P6/mmm ScB2(10-11)/P6_3/mmc C(0001) junction by r²SCAN+rVV10 → work of separation 0.47 J/m², shortest distance across 2.93 Å, contact potential -0.51 eV
Pca2_1 ZrO2(100)/I-42d CuBS2(101) interface by r²SCAN+rVV10 with HSE06 band edges → valence offset (film less substrate) -3.12 eV, conduction offset (film less substrate) -0.35 eV
PdGa on CdSe(0001) by r2SCAN → interface energy 0.98 J/m²
amorphous P0.9Er0.1O2.4 on Si by dielectric-dependent PBE0 (remark: a learned potential made the glass; this method failed its lab check; 4f levels left out) → calculated insulator gap 9.125 eV